Simulation summary

When the (11-20) surface of TaTi2C3 [P-3m1] (9.2 Å film) is calculated with HSE06 hybrid DFT, the calculated VBM–CBM gap is 0.00 eV.
We ran HSE06 hybrid DFT on ordered Mg₀.₂Hg₀.₈S₀.₄Se₀.₆ [Imm2, No. 44] and found that its calculated VBM–CBM gap is 0.64 eV.